Calculated properties

amorphous phase of In-Ga-Zn-O with 1:2:1 cation stoichiometry, In atom (with a share of the trapped electrons; neighbours O at 2.10, 2.16 and 2.35 Å; nearest metal Zn at 2.76 Å; 2.58 Å from the defect) at interstitial H (charge -1; as a hydroxyl; nearest metals Ga at 2.4 Å, Zn at 2.5 Å, Zn at 2.5 Å, In at 2.6 Å and Ga at 2.8 Å); r2SCAN (remark: such values missed their lab check, which had only other elements; a learned potential made the glass; metals trap two of the electrons, and in HSE06 such forms are almost never as stable as charge +1); indium-115 quadrupolar coupling C_Q: 408 MHz; quadrupolar asymmetry: 0.79
Al3Ni [Pnma, orthorhombic], atomic site-swapping disorder, long-range order parameter 0.00, where 1 is ordered and 0 random; PBEsol (remark: the lattice partly rebuilt itself on relaxing; a cell changed shape, which a film might not allow); density: 3.93 g/cm³; volume change relative to the perfect crystal with the same number of lattice sites (uncertainty at least 0.5 percentage points): 2.4 %
lone Ag adatom on a suspended 1H-MoS2 sheet, one layer thick, where the three S columns around one ring are vacant; HSE06+rVV10 on r2SCAN+rVV10 geometries (remark: the same calculation in r2SCAN+rVV10 missed its lab check); −ΔE_ads at the most stable site, relative to the free atom: 3.16 eV; saddle-point energy for passing through, measured from the free-atom limit: -1.20 eV; relative energy of the deepest site (zero: adatom on pristine sheet): -2.44 eV; saddle-point energy for permeation through the sheet, relative to an adatom on the pristine sheet: -0.48 eV
freestanding HfO2 membrane with (010) faces and 6 cation layers, derived from the monoclinic P21/c polymorph, at +3% biaxial strain, bare; r2SCAN+rVV10 (remark: not checked against measurements); mean Bader charge of the cations in cation layer 1, counted inward from the surface and averaged over the two faces: 2.62 e; mean Bader charge of the cations in cation layer 2, counted inward from the surface and averaged over the two faces: 2.65 e; mean Bader charge of the cations in cation layer 3, counted inward from the surface and averaged over the two faces: 2.66 e
NH2- and NH-terminated a-Si3N4 (rearranged structure), one impact of a neutral 15 eV Ar atom, incident along the normal, on a line that passes 1.12 Å from N 4.2 Å below the top and 0.41 Å from Si 5.2 Å below the top, slab at 0 K; r2SCAN molecular dynamics (remark: the total energy wasn't well conserved; one trajectory, not a mean; a learned potential made the glass); kinetic energy of all atoms neither sputtered nor reflected at the end of the run (318 fs): 2.85 eV; final potential energy gain after 318 fs: 2.79 eV; energy transferred to the surrounding solid, modelled by damping, over the full 318 fs trajectory: 6.99 eV
a-SiOₓ (x = 1.75, Si40O70 model), reaction Si-Si + H2O → Si-OH + H-Si of one molecule with one Si-Si bond, at one 2.35 Å bond picked for a low product and as typical, with the attacked Si bonded to 3 O and 1 Si, and the leaving Si to 3 O and 1 Si at angles of 102°, 103° and 132° to the bond, at the transition state; r2SCAN+rVV10 (remark: the glass is a bond-switching model; other bonds change too); partial charge of the attacked silicon from Bader analysis: 3.08 e; AIM charge on the departing silicon atom: 2.70 e; QTAIM charge of the molecule's O atom: -1.29 e; partial charge (Bader) on the transferred H: -0.25 e
Si(100)-(2×1), with one I on each dimer atom, etch step (*Si)2(*SiI)SiI + I(g) → (*Si)2SiI2 + *SiI• (I• breaking the Si-Si dimer bond), 1.18 nm² cell; HSE06-D3(BJ)//r2SCAN+rVV10 (remark: this method missed its lab check on barriers; a higher saddle may lie on the way; a ligand bridges two atoms, which the equation doesn't show; includes the strain of a crowded layer; its electronic state is in doubt; semilocal DFT tends to lower or remove radicals' barriers; the saddle may be that of another motion); transition-state energy relative to the final state, ETS − EFS: -0.03 eV
SiMe3(OH) adsorbed on bare Co(0001), coverage 1.19 per nm², intact; vdW-DF2; shortest bond from adsorbate O to surface Co: 2.29 Å
wurtzite ZnO [P63mc], interstitial N, charge +1, spin 1, about Cs symmetry, nucleus: Zn with 3 O at 1.92 to 1.93 Å and 1 N at 2.07 Å, 2.07 Å from the atom with the most spin, mean of 2 alike; HSE06 (remark: the isotropic part lacks core polarization); smallest-magnitude principal value of the ⁶⁷Zn hyperfine tensor: -1.09 MHz; intermediate-magnitude principal value of the ⁶⁷Zn hyperfine tensor: -1.95 MHz; principal component of A(⁶⁷Zn) with the largest absolute value: 9.36 MHz
gaseous Si(OH), name: hydroxosilicon; ωB97X-D3(BJ); Si–O distance: 1.652 Å
the gas-phase reaction Hf(tBu)Cl3 → HfHCl3 + Me2C=CH2; PBE0-D3(BJ) (remark: not checked against measurements); single-step enthalpy barrier at 298 K: 127.7 kJ mol⁻¹; one-step activation entropy at 298 K and 1 bar: -3 J/(mol K)
homogeneous gas reaction in which MoI4 and AlCl3 swap ligands to yield MoClI3 and AlCl2I; collision-limit rate theory on PW6B95-D3(BJ)//ωB97X-D3(BJ) (remark: not checked against measurements; no saddle was found, and the real rate may be far lower); upper-bound log₁₀[k∞(100 °C)/(cm³ molec⁻¹ s⁻¹)]: -11.5; upper-bound log₁₀[k∞(200 °C)/(cm³ molec⁻¹ s⁻¹)]: -10.8; upper-bound log₁₀[k∞(300 °C)/(cm³ molec⁻¹ s⁻¹)]: -10.4; upper-bound log₁₀[k∞(400 °C)/(cm³ molec⁻¹ s⁻¹)]: -10.1